Simulation summary

r²SCAN gives Gd2Re3Ru (space group P63/mmc) an incompressibility of 194 GPa. GGA-PBE gives Ca2Eu2Sb2O (space group No. 139) a density of 5.52 g/cm^3, an energy relative to competing phases of 54 meV atom⁻¹, an E_coh of 3.88 eV/atom and a total DOS at the Fermi energy of 0.19 per eV per atom. r²SCAN+rVV10 predicts that Si2CNF (space group No. 156) has an incompressibility of 95 GPa. r²SCAN gives IrBC4N4 (space group C2/m) (no spin) an enthalpy of formation of 0.06 eV/atom. r²SCAN predicts that Zr3Ti2Al3 (space group No. 193) has a magnetic moment per atom of 0.00 Bohr magnetons per atom. r²SCAN+rVV10 gives Na2CdSe2 (space group No. 72) a volume of 25.6 Å3/atom. GGA-PBE predicts that NaHSO4·H2O (space group Cc) has a density of 2.01 g/cm^3, an energy relative to competing phases of 4 meV atom⁻¹ and an E_coh of 4.02 eV/atom. Experimentally, NaHSO4·H2O (Cc) has a density of 2.118 g/cm³ (matteuccite, single crystal). r²SCAN gives Na2Tl4(CO3)3 (space group No. 8) an enthalpy of formation of -1.39 eV/atom. r²SCAN+U predicts that Tl2MnI6 (space group No. 128) has a magnetic moment per atom of 0.33 Bohr magnetons per atom. PET-OMat, Reuss's bound at 300 K (on a structure that the potential relaxed and DFT didn't) gives LiCa2Al3 (space group No. 194) a Reuss-averaged bulk modulus BR at 300 K (ML potential) of 33 GPa. r²SCAN predicts that Sc3Be3Ge2Si (space group No. 187) has a shear modulus of 85 GPa and a Young's modulus (Y) of 201 GPa. PET-OMATPES, in a cluster expansion (on structures that the potential relaxed and DFT didn't) gives NiRuBe2 (space group Fm-3m) (pair: Ni Ru) a disordering temperature by a cluster expansion of 372 K, a temperature of full disorder by a cluster expansion of 411 K, a share of antisites at 1000 K by a cluster expansion of 50 % and an ordering energy by a cluster expansion of 18 meV per atom. r²SCAN gives FeNiP2 (space group Pmc21) a magnetic moment per atom of 0.00 Bohr magnetons per atom. G₀W₀@r²SCAN predicts that Ba4La2SiTe5 (space group No. 164) (start: r²SCAN) has a G0W0-corrected r2SCAN minimum direct band gap of 0.78 eV and a minimum direct gap minus fundamental gap from G0W0 on top of r2SCAN of 0.09 eV. r²SCAN+rVV10 predicts that PbGd4O4Br (space group No. 131) has a density of 8.18 g/cm^3, an E_coh of 6.29 eV/atom and a total DOS at the Fermi energy of 0.129 per eV per atom. r²SCAN predicts that UNSe (space group No. 64) has an enthalpy of formation of -1.50 eV/atom.